Computed values

We ran DFT (PBE) on Cd2Sb2O7 in #12 and found that its volume is 16.3 Å³ per atom.
When ordered InP0.75As0.25 in #8 is calculated with DFT (PBEsol), the volume is 26.1 Å³ per atom.
We ran DFT-LDA on Cs2O in #166 (-3% (0001) biaxial strain) and found that its calculated band gap is 0.53 eV. In the lab, unstrained Cs2O (R-3m) shows a band gap of 2.0 eV.
We ran DFT (PBE) on SnGe2Se3 in #8 (+1.6% (001) biaxial strain) and found that its energy relative to the unstrained cell is 2.414 meV/atom and its mean in-plane stress, positive in tension is 0.963 GPa.
When ordered SrHf0.5Zr0.5O3 in #225 is calculated with DFT (PBE), the volume is 14.4 Å³ per atom.
When NbMoRuCo in Pmmm (-2.4% biaxial strain in the (001) plane) is calculated with MACE-MPA-0 (machine-learned potential), the energy relative to the unstrained cell is 15.59 meV/atom and the mean in-plane stress, positive in tension is -7.633 GPa.
When LuLaO3 in #156 is calculated with MACE-MPA-0 (machine-learned potential) (remark: without LO-TO splitting), the top optical phonon is 504 cm⁻¹.
When VTaO5 in #107 (with the lattice vectors of TaNbO5) is calculated with DFT (PBE) (remark: doubtful: the gap is so narrow that the bands may be crossed or inverted), the calculated smallest direct gap is 0.072 eV.
When Zn2MnMg3O6 in #156 (P3m1 ordering, 0% unlike pairs) is calculated with DFT (PBE), the density of states within about 0.4 eV of the Fermi level is 0.043 states/eV per atom, the spin polarisation near the Fermi level is 67.35 % and the largest spin moment on one atom is 4.317 μB.
We ran Stillinger-Weber (force field) on Zn3SeTe2 in #44 and found that its volume is 26.5 Å³ per atom.
When ScLaSi2O7 in #5 is calculated with revTPSS, the mean electron mass is 1.95 electron masses.
When ordered Ga0.5Al0.25In0.25Sb in #25 (+3% strain applied along the [010] axis) is calculated with PET-OMat-S (machine-learned potential), the energy relative to the unstrained cell is 5.370 meV/atom and the uniaxial stress, positive in tension is 1.782 GPa.
When ordered Ca0.5Sr0.5PbO3 in #123 is calculated with DFT (PBEsol), the density is 7.077 g/cm³, the mean distance to the nearest neighbour is 2.280 Å, the lattice constant a is 5.960 Å, the lattice constant c is 4.215 Å and the mean distance from the Pb site to its 6 nearest neighbours is 2.107 Å.
We ran DFT (PBE) on cubic AlLaO3 in #221 (-2% strain applied along the [110] axis) and found that its mean electron mass is 0.56 electron masses.
We ran vdW-DF2 on Pb2HfRuO6 in C2/m and found that its energy of formation is -2.06 eV per atom.
We ran HSE06 hybrid DFT on ZnBe3O4 in #38 (shear strain of +3.6% between the [001] and [010] directions) and found that its calculated smallest direct gap is 5.527 eV.
We ran DFT (PBEsol) on NiCoMn2 in #123 and found that its net moment is 2.16 μB per atom.
We ran DFT (PBE) on Al5Co3Ru2 in #187 and found that its net moment is 0.19 μB per atom.
When ordered CdSe0.2Te0.8 in #139 (under 3 GPa pressure) is calculated with DFT (PBEsol), the density of states within about 0.2 eV of the Fermi level is 0.409 states/eV per atom.
We ran SCAN on In6Ag4Rb in #187 (under 4 GPa pressure) and found that its density of states within about 0.4 eV of the Fermi level is 0.288 states/eV per atom.
We ran DFT (PBEsol) on Al3Ga2N4As in #44 and found that its density of states within about 0.2 eV of the Fermi level is 0.127 states/eV per atom.
When NbGaCGe in #156 is calculated with PET-OMat-S (machine-learned potential), the energy of formation is 0.51 eV per atom.
When paraelectric LiNbO3 in R-3c is calculated with HSE06@PBE, the calculated band gap is 4.55 eV. Experimentally, LiNbO3 (R3c) has an optical gap of 3.78 eV.
We ran DFT (PBE) on YSc2AlN4 in P2/m (remark: doubtful: it includes the strain energy of another functional's geometry) and found that its energy of formation is -1.72 eV per atom.